First-principles data

At the hybrid DFT (HSE06) level, Sb substituting for P (next to 4 In) in In7AlP2As6 (Pmm2) (1 in 4) shows a calculated maximum gap around the Fermi energy of 0.683 eV and a calculated HOMO-LUMO gap of 0.683 eV. According to DFT (r2SCAN), the In_Zn defect (site 4 of 6) in Zn6S3Se2Te (P3m1) (1 in 18) has a calculated maximum gap around the Fermi energy of 0.485 eV and a calculated HOMO-LUMO gap of 0.000 eV. According to hybrid DFT (HSE06), YGa3Al2 (P-3m1) (remark: doubtful: it includes the strain energy of another functional's geometry) has an E_form of -0.35 eV atom⁻¹. At the N12 level, Cu2GeS2Se (Imm2) shows a density of electronic states g(E) within roughly 0.4 eV on either side of the Fermi level of 0.099 states/eV per atom. According to hybrid DFT (HSE06), CuAg3Cd2Ge2S2Te6 (P1) has an atomic volume of 28.9 Å³/atom. At the SG4 level, the (100) facet of Cs2CuBrCl6 (I4/mmm) (15.0 Å film) (remark: doubtful: it includes the strain energy of another functional's geometry) shows a surface energy of 0.08 J/m^2. At the DFT (r2SCAN) level, the neutral In_i defect in In2Te (P-3m1) (54-atom cell) (remark: doubtful) shows a density of electronic states g(E) within roughly 0.4 eV on either side of the Fermi level of 0.292 states/eV per atom. According to TM, the Sn_Ga defect in Ti2GaN (P63/mmc) (1 in 8) has a density of electronic states g(E) within roughly 0.4 eV on either side of the Fermi level of 0.442 states/eV per atom.